Calculated properties

| Compound | Space group | Theory | S1 exciton binding energy (BSE) [eV] | First bright exciton energy above S1 [meV] | Total oscillator strength f_tot of the first bright exciton [per nm³] | Oscillator strength f of the lowest-energy bright exciton, maximized over light polarization [per nm³] | Energy of the lowest singlet exciton relative to the lowest triplet [meV] |
|---|---|---|---|---|---|---|---|
| SiCl₂ (silicon dichloride) | Pnma | the Bethe-Salpeter equation (on r2SCAN's bands) | 1.105 | 1 | 1.61 | 4.8 | 230.0 |